DFT results

CsMnBiCl6(11-20) slab in P312, 13.7 Å film | DFT-HSE06 | EA 3.1 eV
Hf2TiSe6, freestanding sheet | DFT-r2SCAN | EA 5.2 eV
paratellurite (tellurium(IV) oxide), (100) face, 7.3 Å film | DFT-PBEsol | EA 2.9 eV
CaLaPTe(11-20) slab in R3m, 10.8 Å film | DFT-PBEsol | EA 3.2 eV
calcium pyroselenite (CaSe2O5) in C2/c, (001) face, 5.4 Å film | DFT-HSE06 | EA 2.0 eV
CuS2C2O6F6 in P-1, freestanding sheet, 1 layer | HSE06+D3(BJ) | EA 4.7 eV
Rb2HgGeSe4 in I-4, (100) surface, 15.5 Å film | DFT (LDA) | EA 4.1 eV
BiSb3Se4Te2 in Cm, freestanding sheet, 2 layers | HSE06@PBE (remark: doubtful) | EA 4.6 eV
SrGeF, thin film exposing the (11-20) face, about 8 Å thick (on the ordered crystal's own axes), with Si for the outermost Ge | BLYP | EA 2.2 eV
SmSF(100) slab in P4/nmm, 3.9 Å film | DFT-HSE06 (remark: doubtful) | EA 4.6 eV
TiSn4S5Se5 in Cm, freestanding sheet, 2 layers | rVV10 (remark: doubtful) | EA 5.9 eV
MgZn3S3Se(11-20) slab in P3m1, 7.8 Å film | DFT-r2SCAN | EA 3.2 eV
GeTiSe3 in R-3, freestanding sheet, 2 layers | DFT (LDA) | EA 5.3 eV
InGa3P3As(11-20) slab in R3m, 4.0 Å film | DFT-r2SCAN | EA 3.6 eV
SrN6(010) slab in Fddd, 11.5 Å film | DFT-HSE06 | EA 1.6 eV
Sr4CaO5 in I4/m, (001) surface, 10.1 Å film | DFT-PBEsol | EA 1.0 eV
Cd2ZnSSe2 in P3m1, (11-20) surface, 6.2 Å film | DFT-r2SCAN | EA 3.9 eV
ordered Mg0.2Cd0.8Se, thin film exposing the (010) face, about 9 Å thick ({110} on the underlying cubic axes), with S for the outermost Se | DFT-PBEsol | EA 4.3 eV
AgInHfS3(010) slab in Cmcm, 15.0 Å film | rMS-RPBEl | EA 4.3 eV
AuAlS2(001) slab in C2/c, 14.6 Å film | r2SCAN+SOC | EA 4.0 eV
barium calcium tungsten oxide (Ba2CaWO6) in Fm-3m, (110) face, 11.8 Å film | DFT-PBEsol | EA 2.3 eV
Sn2ZrF8 in C2/m, freestanding sheet, 1 layer | r2SCAN+rVV10 | EA 2.0 eV
LaTlI, sheet | DFT-r2SCAN | EA 3.5 eV
magnesium diiodide (MgI2) in P3m1, freestanding sheet, 2 layers | rVV10 | EA 3.1 eV